DFT results

1. gas-phase reaction GaH2(iBu) → GaH + isobutane: CCSD(T)//PBE0-D3(BJ) (remark: not checked against measurements) activation enthalpy at 298 K (one step) 254.1 kJ/mol
2. gas-phase reaction PBr3 + H2O → PBr2(OH) + HBr: ωB97M-V//PBE0-D3(BJ) (remark: not checked against measurements; the barrier from the reactants' complex may be much higher) activation enthalpy at 298 K (one step, from separated reactants) 174.9 kJ/mol, Gibbs energy of activation at 298 K and 1 bar (one step, from separated reactants) 217 kJ/mol, Gibbs energy of activation at 500 K and 1 bar (one step, from separated reactants) 247 kJ/mol, Gibbs energy of activation at 700 K and 1 bar (one step, from separated reactants) 276 kJ/mol
3. gas-phase abstraction Ru(C2H5)Cp(CO)2 + NH2 → Ru(C2H4)Cp(CO)2 + NH3: r2SCAN-D4//ωB97X-D3(BJ) (remark: the same calculation in ωB97M-V missed its lab check on activation energies) activation enthalpy at 298 K (from separated reactants, doublet path) -2.2 kJ/mol
4. gas-phase reaction WCl6 + H2O → WCl5(OH) + HCl: PBE0-D3(BJ) (remark: not checked against measurements; the barrier from the reactants' complex may be much higher) activation enthalpy at 298 K (one step, from separated reactants) 84.3 kJ/mol, activation entropy at 298 K and 1 bar (one step, from separated reactants) -127 J/(mol K)
5. protolytic elimination of HCl from MoO2Cl2 + N2H4 to form MoO2(NH2NH)Cl in the gas phase: PBE0-D3(BJ)//ωB97X-D3(BJ) (remark: the same calculation in ωB97M-V missed its lab check on activation energies; the saddle lies below the separated products) activation enthalpy at 298 K (from separated reactants, singlet path) 6.6 kJ/mol
6. gas-phase silyl group transfer between SiH2Cl2 and Si2Cl6 producing SiH2ClSiCl3 and SiCl4: r2SCAN-D4//ωB97X-D3(BJ) (remark: not checked against measurements) activation enthalpy at 298 K (from separated reactants, singlet path) 257.2 kJ/mol
7. gas-phase reaction Si(CH3)2(N(CH3)2)2 + Si(OH)2(OSiH3)2 → Si(CH3)2(N(CH3)2)(OSi(OH)(OSiH3)2) + HN(CH3)2, second reactant: a molecular model of a geminal silanol; surface modeled: silica: PW6B95-D3(BJ)//ωB97X-D3(BJ) (remark: not checked against measurements; part of the path wasn't followed, so the barrier may be higher) activation enthalpy at 298 K (from separated reactants, singlet path) 17.7 kJ/mol
8. gas-phase reaction GeMe3(nBu) → GeHMe3 + C4H8, C4H8: 1-butene: ωB97M-V//PBE0-D3(BJ) (remark: not checked against measurements) activation enthalpy at 298 K (one step) 376.2 kJ/mol, Gibbs energy of activation at 298 K and 1 bar (one step) 376 kJ/mol, Gibbs energy of activation at 500 K and 1 bar (one step) 375 kJ/mol, Gibbs energy of activation at 700 K and 1 bar (one step) 373 kJ/mol
9. gas-phase reaction GaMe3 + HF → GaMe2F + CH4: PBE0-D3(BJ) (remark: not checked against measurements; the barrier from the reactants' complex may be much higher) activation enthalpy at 298 K (one step, from separated reactants) 7.2 kJ/mol, activation entropy at 298 K and 1 bar (one step, from separated reactants) -137 J/(mol K)
10. gas-phase reaction Zn(NMe2)2 + H2S → Zn(NMe2)(SH) + HNMe2: r2SCAN-D4//PBE0-D3(BJ) (remark: not checked against measurements; the reactants first form a complex; the barrier from the reactants' complex may be much higher) activation enthalpy at 298 K (one step, from separated reactants) -25.4 kJ/mol
11. gas-phase reaction Al(N(CH3)2)(CH3)2 → AlH(CH3)2 + CH3NCH2: r2SCAN+rVV10//PBE0-D3(BJ) (remark: the same calculation in ωB97M-V missed its lab check on main-group barriers; the saddle lies below the separated products) activation enthalpy at 298 K (one step) 146.1 kJ/mol
12. gas-phase reaction Ti(MeCp)(OiPr)3 → Ti(MeCp)H(OiPr)2 + Me2CO: PBE0-D3(BJ) (remark: not checked against measurements) activation enthalpy at 298 K (one step) 206.2 kJ/mol, activation entropy at 298 K and 1 bar (one step) -12 J/(mol K)
13. gas-phase reaction Sn(OEt)4 + H2S → Sn(OEt)3(SH) + EtOH: PBE0-D3(BJ) (remark: not checked against measurements; the barrier from the reactants' complex may be much higher) activation enthalpy at 298 K (one step, from separated reactants) -10.9 kJ/mol, activation entropy at 298 K and 1 bar (one step, from separated reactants) -167 J/(mol K)
14. gas-phase reaction IrF5 + H2 → IrHF4 + HF: ωB97M(2)//PBE0-D3(BJ) (remark: not checked against measurements; oxidative addition wasn't searched) activation enthalpy at 298 K (one step, from separated reactants) 2.7 kJ/mol
15. gas-phase reaction TeH(vinyl) → TeH2 + C2H2: PBE0-D3(BJ) (remark: not checked against measurements) activation enthalpy at 298 K (one step) 251.6 kJ/mol, activation entropy at 298 K and 1 bar (one step) 41 J/(mol K)
16. the gas-phase reaction SiCl3(CH2CH2CH3) + Si(OH)(OSiH3)3 → SiCl2(OH)(CH2CH2CH3) + SiCl(OSiH3)3, second reactant: a molecular model of a lone silanol; surface modeled: silica: r2SCAN-D4//ωB97X-D3(BJ) (remark: not checked against measurements; part of the path wasn't followed, so the barrier may be higher; a lower saddle may exist) activation enthalpy at 298 K (from separated reactants, singlet path) 78.4 kJ/mol
17. gas-phase reaction CoCp(CO) + cyclo[NHSiH2NHSiH2] → CoH(cyclo[NSiH2NHSiH2])Cp(CO), second reactant: a molecular model of a silazane ring of two Si; surface modeled: silicon nitride: r2SCAN-D4//ωB97X-D3(BJ) (remark: not checked against measurements; a structure keeps a stray imaginary mode) activation enthalpy at 298 K (from separated reactants, singlet path) 24.4 kJ/mol
18. gas-phase abstraction Ir(acac)(cod) + OH → Ir(cyclo[CH2CH2CHCHCH2CHCHCH])(acac) + H2O, acac: acetylacetonate, cod: 1,5-cyclooctadiene: PW6B95-D3(BJ)//ωB97X-D3(BJ) (remark: the same calculation in ωB97M-V missed its lab check on activation energies) activation enthalpy at 298 K (from separated reactants, doublet path) -26.2 kJ/mol
19. the gas-phase reaction HCl + SiH(NH2)3 → H2 + SiCl(NH2)3, second reactant: a molecular model of a hydride on nitride; surface modeled: silicon nitride: ωB97M-V//ωB97X-D3(BJ) (remark: not checked against measurements) activation enthalpy at 298 K (from separated reactants, singlet path) 86.6 kJ/mol
20. protolytic elimination of H2 from SiH2Cl2 + CH3OH to form SiHCl2OCH3 in the gas phase: ωB97M-V//ωB97X-D3(BJ) (remark: this method missed its lab check on activation energies) activation enthalpy at 298 K (from separated reactants, singlet path) 107.7 kJ/mol
21. the gas-phase reaction In(NEtMe) → InH + MeN=CHMe: PBE0-D3(BJ) (remark: not checked against measurements; the saddle lies below the separated products) activation enthalpy at 298 K (one step) 118.4 kJ/mol, activation entropy at 298 K and 1 bar (one step) 6 J/(mol K)
22. gas-phase reaction SiMe2(OMe)2 + H2O → SiMe(OH)(OMe)2 + CH4: ωB97M-V//PBE0-D3(BJ) (remark: not checked against measurements; the barrier from the reactants' complex may be much higher) activation enthalpy at 298 K (one step, from separated reactants) 170.9 kJ/mol, Gibbs energy of activation at 298 K and 1 bar (one step, from separated reactants) 222 kJ/mol, Gibbs energy of activation at 500 K and 1 bar (one step, from separated reactants) 256 kJ/mol, Gibbs energy of activation at 700 K and 1 bar (one step, from separated reactants) 288 kJ/mol
23. gas-phase reaction SiHCl3 → SiCl2 + HCl: ωB97M(2)//PBE0-D3(BJ) (remark: not checked against measurements) activation enthalpy at 298 K (one step) 296.3 kJ/mol
24. Al(CH2)(CH3)2 + CH4 abstraction channel of the gas-phase Al(CH3)3 + CH3 reaction: PW6B95-D3(BJ)//ωB97X-D3(BJ) (remark: the same calculation in ωB97M-V missed its lab check on activation energies) activation enthalpy at 298 K (from separated reactants, doublet path) 35.1 kJ/mol
25. SiH2I2 + Zn(C2H5)2 → SiH2ICH2CH3 + Zn(C2H5)I (gas-phase ligand exchange): ωB97M-V//ωB97X-D3(BJ) (remark: not checked against measurements) activation enthalpy at 298 K (from separated reactants, singlet path) 62.7 kJ/mol
26. gas-phase reaction Zr(MeCp)2Me(OMe) + H2O → Zr(MeCp)2Me(OH) + MeOH: r2SCAN-D4//PBE0-D3(BJ) (remark: not checked against measurements; the saddle lies below the separated products; the barrier from the reactants' complex may be much higher) activation enthalpy at 298 K (one step, from separated reactants) 3.9 kJ/mol
27. gas-phase reaction P(OMe)3 + NH3 → P(NH2)(OMe)2 + MeOH: PBE0-D3(BJ) (remark: not checked against measurements; the barrier from the reactants' complex may be much higher) activation enthalpy at 298 K (one step, from separated reactants) 181.1 kJ/mol, activation entropy at 298 K and 1 bar (one step, from separated reactants) -167 J/(mol K)
28. gas-phase reaction B(tBu)Cl2 → BHCl2 + Me2C=CH2: PBE0-D3(BJ) (remark: the same calculation in ωB97M-V missed its lab check) activation enthalpy at 298 K (one step) 158.5 kJ/mol, activation entropy at 298 K and 1 bar (one step) -18 J/(mol K)
29. gas-phase reaction HfCl4 + H2S → HfCl3(SH) + HCl: r2SCAN-D4//PBE0-D3(BJ) (remark: not checked against measurements; the saddle lies below the separated products; the barrier from the reactants' complex may be much higher) activation enthalpy at 298 K (one step, from separated reactants) 53.2 kJ/mol
30. gas-phase reaction NbEt5 + H2O → NbEt4(OH) + C2H6: PBE0-D3(BJ) (remark: not checked against measurements; the barrier from the reactants' complex may be much higher) activation enthalpy at 298 K (one step, from separated reactants) 18.7 kJ/mol, activation entropy at 298 K and 1 bar (one step, from separated reactants) -157 J/(mol K)
31. gas-phase reaction Rh(hfac)(C2H4)2 + H2 → RhH(C2H4)2 + Hhfac, hfac: hexafluoroacetylacetonato: CCSD(T)//PBE0-D3(BJ) (remark: not checked against measurements; the saddle lies below the separated products; oxidative addition wasn't searched) activation enthalpy at 298 K (one step, from separated reactants) 120.9 kJ/mol
32. gas-phase reaction Ir(Me-amd)3 + H2O → Ir(OH)(Me-amd)2 + HMe-amd, Me-amd: N,N'-dimethylacetamidinato: PBE0-D3(BJ) (remark: not checked against measurements; the saddle lies below the separated products; the barrier from the reactants' complex may be much higher) activation enthalpy at 298 K (one step, from separated reactants) 56.2 kJ/mol, activation entropy at 298 K and 1 bar (one step, from separated reactants) -190 J/(mol K)